[DFT (LDA)] CaMnRuSi2 in I-4m2, tetragonal, spins up-up-down: calculated band gap = 0.0 eV
[hybrid DFT (HSE06)] Ru3PtAl4 in R-3m, rhombohedral: calculated band gap = 0.0 eV